Computed values

| Crystal | Space group | Method | Result |
|---|---|---|---|
| Pb2MnZnO2SeS | P3m1 | r2SCAN meta-GGA | V/N 20.6 Å3/atom |
| La3Cu2O7 | I4/mmm | r2SCAN meta-GGA | near-Fermi-level density of states (DOS, window half-width ≈ 0.4 eV) 0.201 states/eV per atom |